DFT results

Q: What does HSE06 hybrid DFT give for Ti on Hf's site next to a vacancy of O in HfO2 [Pca21] (in its lowest form at each charge) (remark: the supercell may bias an open shell's anisotropy; its two charges lie on unlike sites or axes; not checked against measurements)?
A: The Fermi level above EV at which the stable charge state changes between +1 and -1, for a hydrostatic volume change of -1.5% is 4.230 eV, the Fermi level above EV at which the stable charge state changes between +1 and -1, for a hydrostatic volume change of +1.5% is 4.227 eV, the ε(+1/-1) − E_VBM at -2% biaxial (001) strain is 4.176 eV, the ε(+1/-1) − E_VBM at +2% biaxial (001) strain is 4.262 eV, the thermodynamic transition level ε(+1/-1) relative to the valence band maximum, uniaxial stress along [100] giving -1% strain is 4.212 eV and the thermodynamic transition level ε(+1/-1) relative to the valence band maximum, uniaxial stress along [100] giving +1% strain is 4.241 eV.

Task: estimate the RPBE on rescaled PBEsol geometries result for a step running parallel to [011] on Al-terminated (100) terraces of NiAl [Pm-3m] (unreconstructed, one layer high, from the vicinal (2 -1 1) surface with terraces 4.0 Å wide, second lowest-energy edge termination in PBEsol at midway chemical potentials, whose least coordinated atom is Ni with 8 neighbours, with 1 fewer Al atom per period than the crystal and its terraces would have) (remark: the same calculation in r2SCAN+rVV10 missed its lab check).
Answer: step-edge formation energy per repeat (Δμ at the centre of the window between the elemental limits) 277 meV, step energy per unit length at chemical potentials midway between the pure-element limits 67.1 meV/Å, step formation energy per period in the Ni-rich limit (μ_Ni of pure Ni) -368 meV and step formation energy per period in the Al-rich limit (μ_Al of pure Al) 921 meV